DFT results

r2SCAN+rVV10 predicts that a dilute O substitutional on C (O_{C}) in Y₂C electride (R3̄m) has a solution enthalpy at the solid solubility limit of 0.34 eV and a solute misfit volume of -8.7 Å³ per solute atom.
r2SCAN predicts that a dilute Mn solute in MoCoB (Pnma) (remark: it replaces Mo) has a solution enthalpy at the solid solubility limit of 0.73 eV, a solute misfit volume of -1.9 Å³ per solute atom and a solute magnetic moment of 2.9 Bohr magnetons.
r2SCAN gives a dilute Rh solute in fluorite-type PtSn2 (Fm-3m) (remark: it replaces Pt) a solution enthalpy at the solid solubility limit of -0.11 eV, a solute misfit volume of -6.0 Å³ per solute atom and a binding energy E_b of the most strongly bound adjacent solute–vacancy pair of -0.27 eV.
r2SCAN gives a dilute W solute in Pd₁₆S₇ (I4̄3m) (remark: it replaces Pd) a solution enthalpy at the solid solubility limit of 1.32 eV and a solute misfit volume of 1.4 Å³ per solute atom.